Calculated properties

Within r2SCAN, Ti4AuIn3 (P4/mmm) (fixed Zr4AuIn3 cell) is found to have a mean distance to the closest neighbouring atom of 3.058 Å and an average distance from the Ti site to its 12 nearest neighbors of 3.113 Å.
LiSnAs (P3m1) (on the lattice of LiSnP) was studied in r2SCAN+rVV10, where its mean distance to the closest neighbouring atom equals 2.647 Å and its average distance from the As site to its 6 nearest neighbors equals 2.648 Å.